First-principles data

Calculations on gaseous GeMe3(NiPr2) (name: (diisopropylamino)trimethylgermane) with G0W0@ωB97X-D3(BJ)//ωB97X-D3(BJ) (remark: not checked against measurements) yield a negative of the energy of occupied level 17 relative to vacuum, counted from the highest, degenerate levels grouped of 22.0 eV, a negative of the energy of occupied level 18 relative to vacuum, counted from the highest, degenerate levels grouped of 22.6 eV, a negative of the energy of occupied level 19 relative to vacuum, counted from the highest, degenerate levels grouped of 23.2 eV, a negative of the energy of occupied level 20 relative to vacuum, counted from the highest, degenerate levels grouped of 24.7 eV and a negative of the energy of occupied level 21 relative to vacuum, counted from the highest, degenerate levels grouped of 27.2 eV.
With G0W0@ωB97X-D3(BJ)//ωB97X-D3(BJ), we obtain for gaseous GeMe3(dmae) (name: (2-dimethylaminoethoxy)trimethylgermane) (remark: not checked against measurements) a negative of the energy of occupied level 17 relative to vacuum, counted from the highest, degenerate levels grouped of 20.9 eV, a negative of the energy of occupied level 18 relative to vacuum, counted from the highest, degenerate levels grouped of 21.9 eV, a negative of the energy of occupied level 19 relative to vacuum, counted from the highest, degenerate levels grouped of 22.8 eV, a negative of the energy of occupied level 20 relative to vacuum, counted from the highest, degenerate levels grouped of 22.9 eV, a negative of the energy of occupied level 21 relative to vacuum, counted from the highest, degenerate levels grouped of 23.6 eV and a negative of the energy of occupied level 22 relative to vacuum, counted from the highest, degenerate levels grouped of 28.5 eV.
Calculations on gaseous nHexNH2 (name: hexylamine) with G0W0@ωB97X-D3(BJ)//ωB97X-D3(BJ) (remark: not checked against measurements) yield a negative of the energy of occupied level 17 relative to vacuum, counted from the highest, degenerate levels grouped of 20.7 eV, a negative of the energy of occupied level 18 relative to vacuum, counted from the highest, degenerate levels grouped of 22.6 eV, a negative of the energy of occupied level 19 relative to vacuum, counted from the highest, degenerate levels grouped of 24.3 eV, a negative of the energy of occupied level 20 relative to vacuum, counted from the highest, degenerate levels grouped of 25.5 eV and a negative of the energy of occupied level 21 relative to vacuum, counted from the highest, degenerate levels grouped of 27.8 eV.